A (100) slab of CoPd$_{2}$ in C2/m (19.4 Å thick film) was studied in DFT (PBEsol), where its surface energy equals 2.10 J m-2.
Within DFT (PBEsol), a (001) slab of CrGe$_{2}$ in Pnma (12.3 Å thick film) is found to have a surface energy of 2.12 J m-2.
A (0001) slab of NbCo$_{2}$Ni in R$\bar{3}$m (18.5 Å thick film) was studied in SevenNet-l3i5 (machine-learned potential), where its surface energy equals 1.86 J m-2.
A (101) slab of Ca$_{4}$PtAu in P4/mmm (12.1 Å thick film) was studied in r2SCAN+D3(BJ), where its surface energy equals 0.61 J m-2.
Within MACE-MPA-0 (machine-learned potential), a (100) slab of Ba$_{2}$ZnAsSb in P2$_{1}$/m (14.9 Å thick film) is found to have a surface energy of 0.25 J m-2.
Within HSE06 hybrid DFT, a (110) slab of Tl$_{2}$Cu$_{2}$GeTe$_{4}$ in Fmm2 (8.3 Å thick film) is found to have a surface energy of 0.13 J m-2.
The (010) surface of Sn2Si5C in Cm (9.6 Å film) was studied in HSE06 hybrid DFT (remark: doubtful: it includes the strain energy of another functional's geometry), where its surface energy equals 1.23 J m-2.
Within DFT (PBEsol), the (110) surface of Mn2Fe3Pd3Ni2 in P4mm (5.7 Å film) (remark: not the ground state) is found to have a surface energy of 2.05 J m-2.
The (100) surface of RbHS in Cmcm (4.9 Å film) was studied in PET-OMAD-S (machine-learned potential), where its surface energy equals 0.17 J m-2.
Within DFT (PBEsol), the (110) surface of WCu4Al3 in P4/mmm (3.9 Å film) is found to have a surface energy of 1.54 J m-2.
Within r2SCAN meta-GGA, a (010) slab of ZnTiN$_{2}$ in Pna2$_{1}$ (6.5 Å thick film) is found to have a surface energy of 1.79 J m-2.
Within r2SCAN+SOC, a (100) slab of Ba$_{2}$MgP$_{2}$ in Cmc2$_{1}$ (8.9 Å thick film) (remark: doubtful: it includes the strain energy of another functional's geometry) is found to have a surface energy of 0.85 J m-2.
A (101) slab of Ti$_{4}$TaRu$_{5}$ in P4/mmm (12.0 Å thick film) was studied in MACE-MPA-0 (machine-learned potential), where its surface energy equals 2.71 J m-2.
Within PET-MAD-S 1.6+D3(BJ) (machine-learned potential), a (10$\bar{1}$0) slab of Ga$_{3}$Al$_{2}$SbN$_{3}$As$_{3}$ in P31m (10.3 Å thick film) is found to have a surface energy of 0.08 J m-2.
Within r2SCAN+SOC, the (11-20) surface of YTaN2 in P63/mmc (7.9 Å film) (remark: doubtful: it includes the strain energy of another functional's geometry) is found to have a surface energy of 2.31 J m-2.
Within rMS-RPBEl, the (11-20) surface of PdSe in R3m (5.3 Å film) (remark: doubtful: it includes the strain energy of another functional's geometry) is found to have a surface energy of 0.34 J m-2.
Within r2SCAN meta-GGA, a (11$\bar{2}$0) slab of Sr$_{2}$CuSi in R3m (10.4 Å thick film) is found to have a surface energy of 0.71 J m-2.
Within mBEEF, the (001) surface of PtCu8 in I4/mmm (7.3 Å film) (remark: doubtful: it includes the strain energy of another functional's geometry) is found to have a surface energy of 1.53 J m-2.
Within r2SCAN meta-GGA, a (010) slab of V$_{9}$Cu in Cmmm (4.0 Å thick film) is found to have a surface energy of 2.51 J m-2.
Within HISS, a (100) slab of Ca$_{2}$Ag in I4/mmm (3.7 Å thick film) (remark: doubtful: it includes the strain energy of another functional's geometry) is found to have a surface energy of 0.69 J m-2.
A (110) slab of TaV$_{2}$Ru in F$\bar{4}$3m (8.6 Å thick film) was studied in HSE06 hybrid DFT (remark: doubtful: it includes the strain energy of another functional's geometry), where its surface energy equals 2.96 J m-2.
Within PET-OMat-S (machine-learned potential), a (110) slab of Rh$_{3}$Cu$_{4}$ in I4/mmm (9.4 Å thick film) is found to have a surface energy of 1.95 J m-2.
Within HSE06 hybrid DFT, a (100) slab of SrPt$_{2}$ZnGe in I$\bar{4}$m2 (4.3 Å thick film) (remark: doubtful: it includes the strain energy of another functional's geometry) is found to have a surface energy of 0.98 J m-2.
A (100) slab of NaLiTe in P4/nmm (11.2 Å thick film) was studied in WC (remark: doubtful: it includes the strain energy of another functional's geometry), where its surface energy equals 0.42 J m-2.
A (11$\bar{2}$0) slab of Y$_{3}$PS$_{2}$ in P$\bar{3}$m1 (3.9 Å thick film) was studied in SevenNet-l3i5 (machine-learned potential), where its surface energy equals 1.10 J m-2.
Within MS1, a (111) slab of MoZn$_{3}$ in Pm$\bar{3}$m (6.6 Å thick film) (remark: doubtful: it includes the strain energy of another functional's geometry) is found to have a surface energy of 2.05 J m-2.
A (101) slab of γ-CuTi-type TiAg (13.5 Å thick film) was studied in MACE-MPA-0 (machine-learned potential), where its surface energy equals 1.48 J m-2.
Experimentally, W (Im-3m) has a mean surface energy of 2.8 J/m² (crystal-vapor). Within CHGNet 0.3.0 (machine-learned potential), a (311) slab of W in Pm$\bar{3}$n (3.6 Å thick film) is found to have a surface energy of 2.84 J m-2.
Within r2SCAN meta-GGA, a (100) slab of SrFeRhAs$_{2}$ in I$\bar{4}$m2 (7.9 Å thick film) is found to have a surface energy of 0.75 J m-2.
A (101) slab of Ba$_{2}$CaCu$_{2}$ZnO$_{6}$ in P4/mmm (7.3 Å thick film) was studied in DFT (PBEsol), where its surface energy equals 0.68 J m-2.
Within HSE06 hybrid DFT, a (010) slab of LaHS$_{2}$ in P2$_{1}$/m (13.2 Å thick film) (remark: doubtful: it includes the strain energy of another functional's geometry) is found to have a surface energy of 0.50 J m-2.
Within MS-B86bl, a (001) slab of CoCu$_{2}$Al$_{8}$ in C2/m (14.9 Å thick film) (remark: doubtful: it includes the strain energy of another functional's geometry) is found to have a surface energy of 1.16 J m-2.